First-principles data

1. monoclinic La2SiO5 in No. 14, gap: own, wavelength: 589, thickness: 500: r²SCAN theoretical offset of the absorption edge above E_g 0.18 eV, theoretical E_P at the smallest direct gap 0.01 eV, real refractive index (589 nm) 1.82, birefringence at a wavelength of 589 nm 0.027; vs observed: refractive index = 1.875 (at 589 nm, greatest principal value)
2. tetragonal Ag2GaBS4 in No. 82: HSE06 theoretical E_gap 2.8 eV
3. η-TiNi3 in P63/mmc: r²SCAN, from the optical spectrum Drude plasma frequency 1.98 eV
4. tetragonal NaSr4Ge3 in No. 140: r²SCAN Fermi velocity (RMS average) 2.00 10⁵ m/s, Drude plasma frequency for E ∥ a 1.87 eV, ħω_p,b 1.87 eV, plasma frequency for light polarized along c 0.99 eV
5. orthorhombic MgPt3O6 in No. 65: Boltzmann equation in the hybrid HSE06 relative coherence contribution to the lattice thermal conductivity at 300 K (BTE, HSE06) 0.57 %, HSE06 Boltzmann-transport lattice thermal conductivity anisotropy (highest/lowest direction) at 300 K 1.88, LTC in the most thermally resistive direction at 300 K from the phonon Boltzmann equation at the HSE06 level 23.59 W/m·K, mean phonon Γ/ω (HSE06, 300 K) 0.9 %, κ_l,avg (HSE06, T = 300 K) 33.83 W/m·K
6. orthorhombic YAs5O14 in No. 62: r²SCAN elastic shear modulus 22 GPa, E-modulus 57 GPa
7. tetragonal In2BiAs in No. 122, temperature: 300: PBEsol (remark: without scattering by electrons) κ_L in the highest-conductivity direction (BTE, PBEsol, 300 K) 3.61 W/m·K, κ_l,avg (300 K, isotopically pure, BTE, PBEsol) 3.60 W/m·K, κ_L along a at 300 K (PBEsol, phonon BTE) 3.61 W/m·K, b-axis lattice thermal conductivity κ_lat at 300 K (PBEsol, phonon BTE) 3.61 W/m·K, PBEsol phonon thermal conductivity in the c direction at 300 K from the Boltzmann transport equation 3.58 W/m·K
8. BaAlO(BO3) in Cccm: r²SCAN magnetic moment per atom 0.0 μB per atom